First-principles data

CaPd6Bi [P4/mmm, #123] | r2SCAN meta-GGA (remark: metallic, and in good metals electrons carry most of the heat) | bulk over shear modulus: 2.87 | longitudinal sound speed: 4.13 km/s | transverse sound speed: 2.02 km/s | mean sound speed: 2.26 km/s | Debye temperature: 262 K | minimum lattice thermal conductivity: 0.68 W/(m K)
CsHoZnTe3 [Cmcm, #63] | r²SCAN+rVV10 | bulk over shear modulus: 1.54 | longitudinal sound speed: 2.73 km/s | transverse sound speed: 1.61 km/s | mean sound speed: 1.79 km/s | Debye temperature: 162 K | minimum lattice thermal conductivity: 0.31 W/(m K)
HfZr2Pd4As4 [Pm, #6] | r2SCAN meta-GGA (remark: metallic, and in good metals electrons carry most of the heat) | bulk over shear modulus: 2.41 | longitudinal sound speed: 4.81 km/s | transverse sound speed: 2.49 km/s | mean sound speed: 2.78 km/s | Debye temperature: 315 K | minimum lattice thermal conductivity: 0.79 W/(m K)
Ti3Fe2Pd [P4/mmm, #123] | r2SCAN meta-GGA (remark: metallic, and in good metals electrons carry most of the heat) | bulk over shear modulus: 2.38 | longitudinal sound speed: 5.57 km/s | transverse sound speed: 2.89 km/s | mean sound speed: 3.23 km/s | Debye temperature: 398 K | minimum lattice thermal conductivity: 1.1 W/(m K)
Li3AuS2 [Ibam, #72] | r2SCAN meta-GGA | bulk over shear modulus: 1.92 | longitudinal sound speed: 3.95 km/s | transverse sound speed: 2.19 km/s | mean sound speed: 2.44 km/s | Debye temperature: 282 K | minimum lattice thermal conductivity: 0.70 W/(m K)
Sc(NH3)Cl3 [P-1, #2] | r²SCAN+rVV10 | bulk over shear modulus: 2.48 | longitudinal sound speed: 3.48 km/s | transverse sound speed: 1.78 km/s | mean sound speed: 2.00 km/s | Debye temperature: 233 K | minimum lattice thermal conductivity: 0.60 W/(m K)
Ba2MnGe2O7 [P-421m, #113] | r²SCAN+U | bulk over shear modulus: 2.48 | longitudinal sound speed: 4.98 km/s | transverse sound speed: 2.55 km/s | mean sound speed: 2.86 km/s | Debye temperature: 333 K | minimum lattice thermal conductivity: 0.86 W/(m K)
HfZrPd4Ga2 [P-6m2] | r2SCAN meta-GGA (remark: metallic, and in good metals electrons carry most of the heat) | bulk over shear modulus: 3.04 | longitudinal sound speed: 4.80 km/s | transverse sound speed: 2.29 km/s | mean sound speed: 2.58 km/s | Debye temperature: 299 K | minimum lattice thermal conductivity: 0.79 W/(m K)
CaAu2Zn2Ga [P-3m1, #164] | r2SCAN meta-GGA (remark: metallic, and in good metals electrons carry most of the heat) | bulk over shear modulus: 3.76 | longitudinal sound speed: 3.23 km/s | transverse sound speed: 1.43 km/s | mean sound speed: 1.62 km/s | Debye temperature: 180 K | minimum lattice thermal conductivity: 0.47 W/(m K)
Hf3NbZn12 [P4/mmm] | r2SCAN meta-GGA (remark: metallic, and in good metals electrons carry most of the heat) | bulk over shear modulus: 2.42 | longitudinal sound speed: 4.43 km/s | transverse sound speed: 2.28 km/s | mean sound speed: 2.56 km/s | Debye temperature: 304 K | minimum lattice thermal conductivity: 0.80 W/(m K)
CoAuS2 [P63/mmc] | r2SCAN meta-GGA | bulk over shear modulus: 2.42 | longitudinal sound speed: 4.79 km/s | transverse sound speed: 2.47 km/s | mean sound speed: 2.77 km/s | Debye temperature: 321 K | minimum lattice thermal conductivity: 0.82 W/(m K)
Fe2CoRhN [P4/mmm] | r2SCAN meta-GGA (remark: metallic, and in good metals electrons carry most of the heat) | bulk over shear modulus: 2.23 | longitudinal sound speed: 6.38 km/s | transverse sound speed: 3.38 km/s | mean sound speed: 3.78 km/s | Debye temperature: 504 K | minimum lattice thermal conductivity: 1.5 W/(m K)
G-phase Nb6Co16Ge7 | r2SCAN meta-GGA (remark: metallic, and in good metals electrons carry most of the heat) | bulk over shear modulus: 1.89 | longitudinal sound speed: 6.25 km/s | transverse sound speed: 3.48 km/s | mean sound speed: 3.88 km/s | Debye temperature: 495 K | minimum lattice thermal conductivity: 1.4 W/(m K)
beta-KCeF4 | r²SCAN+U | bulk over shear modulus: 2.20 | longitudinal sound speed: 4.66 km/s | transverse sound speed: 2.48 km/s | mean sound speed: 2.77 km/s | Debye temperature: 331 K | minimum lattice thermal conductivity: 0.86 W/(m K)
Cu4Zn3Al2 [P-3m1, #164] | r2SCAN meta-GGA (remark: metallic, and in good metals electrons carry most of the heat) | bulk over shear modulus: 2.64 | longitudinal sound speed: 5.21 km/s | transverse sound speed: 2.61 km/s | mean sound speed: 2.93 km/s | Debye temperature: 373 K | minimum lattice thermal conductivity: 1.1 W/(m K)
Sr2RuH6 [Fm-3m] | r2SCAN meta-GGA | bulk over shear modulus: 1.51 | longitudinal sound speed: 4.80 km/s | transverse sound speed: 2.84 km/s | mean sound speed: 3.15 km/s | Debye temperature: 408 K | minimum lattice thermal conductivity: 1.1 W/(m K)
Ca3Mg2In9 [Immm] | r2SCAN meta-GGA (remark: metallic, and in good metals electrons carry most of the heat) | bulk over shear modulus: 2.45 | longitudinal sound speed: 3.53 km/s | transverse sound speed: 1.81 km/s | mean sound speed: 2.03 km/s | Debye temperature: 204 K | minimum lattice thermal conductivity: 0.45 W/(m K)
ZrTa2Nb2 [R-3m, #166] | r2SCAN meta-GGA (remark: metallic, and in good metals electrons carry most of the heat) | bulk over shear modulus: 4.60 | longitudinal sound speed: 4.29 km/s | transverse sound speed: 1.76 km/s | mean sound speed: 1.99 km/s | Debye temperature: 223 K | minimum lattice thermal conductivity: 0.61 W/(m K)
AgBiOSe [P4/nmm] | r2SCAN meta-GGA | bulk over shear modulus: 2.43 | longitudinal sound speed: 3.73 km/s | transverse sound speed: 1.92 km/s | mean sound speed: 2.15 km/s | Debye temperature: 240 K | minimum lattice thermal conductivity: 0.59 W/(m K)
La2MgCu4Si3 [P-4m2, #115] | r2SCAN meta-GGA (remark: metallic, and in good metals electrons carry most of the heat) | bulk over shear modulus: 1.73 | longitudinal sound speed: 5.37 km/s | transverse sound speed: 3.07 km/s | mean sound speed: 3.41 km/s | Debye temperature: 389 K | minimum lattice thermal conductivity: 0.94 W/(m K)
SrNiPdAl5 [Imm2, #44] | r2SCAN meta-GGA (remark: metallic, and in good metals electrons carry most of the heat) | bulk over shear modulus: 1.54 | longitudinal sound speed: 5.90 km/s | transverse sound speed: 3.48 km/s | mean sound speed: 3.85 km/s | Debye temperature: 436 K | minimum lattice thermal conductivity: 1.0 W/(m K)
Zr2Pd2Ag [P4/mbm, #127] | r2SCAN meta-GGA (remark: metallic, and in good metals electrons carry most of the heat) | bulk over shear modulus: 3.08 | longitudinal sound speed: 4.72 km/s | transverse sound speed: 2.24 km/s | mean sound speed: 2.52 km/s | Debye temperature: 283 K | minimum lattice thermal conductivity: 0.72 W/(m K)
Y2RhIn8 [P4/mmm, #123] | r2SCAN meta-GGA (remark: metallic, and in good metals electrons carry most of the heat) | bulk over shear modulus: 2.01 | longitudinal sound speed: 3.90 km/s | transverse sound speed: 2.14 km/s | mean sound speed: 2.38 km/s | Debye temperature: 248 K | minimum lattice thermal conductivity: 0.56 W/(m K)
Na2SnTeO6 [P-31c, #163] | r2SCAN meta-GGA | bulk over shear modulus: 3.36 | longitudinal sound speed: 4.53 km/s | transverse sound speed: 2.09 km/s | mean sound speed: 2.36 km/s | Debye temperature: 297 K | minimum lattice thermal conductivity: 0.87 W/(m K)